optB88-vdW on rev-vdW-DF2 geometries run on clean Rh(111) single-crystal surface, ordered monolayer of the thiol C7H8S (R-SH → RS* + ½ H2, R = benzyl), 4.02 molecules per nm², 2 per cell (remark: not checked against measurements; noisy by about 0.05 eV) finished: substrate workfunction (WF) before SAM deposition = 5.45 eV
rev-vdW-DF2 run on uncovered (111) face of iridium, band of the antisymmetric C-H stretch of CH2 bonded to C and Ir (one mode per cell) at the reacting site after the step ZnEt2 → ZnEt* + Et*, 1.0 nm² cell (remark: the product may have lower forms) finished: ⟨d⟩ of the stretching bonds = 1.103 Å
r2SCAN meta-GGA run on zirconium trialuminide (Al3Zr) in No. 139, freestanding NW (wire axis ∥ [110], D = 1.36 nm), D023 structure, 48 atoms per repeat, as Al36Zr12, 300 K, current along the wire (remark: not checked against measurements; magnetic here, unlike the bulk, perhaps spuriously; functionals differ widely on its moments; its moments gain little, and may vanish with more k-points) finished: ballistic conductance = 5.63 G₀, Sharvin conductance per unit cross section G_Sh/A = 0.299 ×10¹⁵ S/m², area-normalized ballistic conductance relative to bulk = 0.696, conductivity relative to bulk at the same constant relaxation time = 0.283, majority-spin ballistic conductance fraction G_maj/(G_maj + G_min) = 60 %
r2SCAN meta-GGA run on O_i near the a-La2O3/a-SiO2 interface, 4.4 Å into the amorphous La2O3 from interface 1, bonded to 2 La + 1 Si at charge +2, bonded to 2 La + 1 Si at charge -2 (remark: one site in one model; a metastable level in HSE06; includes a wider rearrangement of the stack; the defect moves or rebonds away from this site; the same calculation in HSE06 missed its lab check) finished: defect level (0/-1) above E_V of a-La2O3 = 1.62 eV